Computed values

ZB indium phosphide, hydrogen–sulfur defect pair (H_i–S_P), charge 0 | r2SCAN | Bader charge of In (one atom 0.6 Å from the defect's centre) 0.87 e | Bader charge of P (mean over 3 atoms 2.6 Å from the defect's centre) -0.81 e | Bader charge of In (mean over 3 atoms 4.1 Å from the defect's centre) 0.87 e | Bader charge of In (mean over 3 atoms 4.2 Å from the defect's centre) 0.89 e | Bader charge of P (mean over 4 atoms 4.9 Å from the defect's centre) -0.81 e